DFT results

## LaAuGa3 in I4mm, keeping the LaNiGa3 lattice
DFT-r2SCAN results
DOS near EF (about ±0.2 eV): 0.245 states/eV per atom
unscreened plasma energy averaged over polarisation directions: 4.500 eV
basal-plane Drude plasma energy ħω_p: 4.545 eV
Drude plasma frequency for light polarized along c: 4.407 eV
ρ × λ (directional average): 20.26 10⁻¹⁶ Ω m²
product of resistivity and electron mean free path in the ab plane: 19.78 10⁻¹⁶ Ω m²

## Nb4Ti3Mo2 in P-3m1
PET-OMAD-S (machine-learned potential) results
shear modulus (VRH average): 31.80 GPa
Young's modulus E in the Hill approximation: 89.10 GPa
stiffness matrix element C11: 189.2 GPa
stiffness matrix element C12: 127.5 GPa
stiffness matrix element C13: 131.6 GPa
stiffness matrix element C33: 191.7 GPa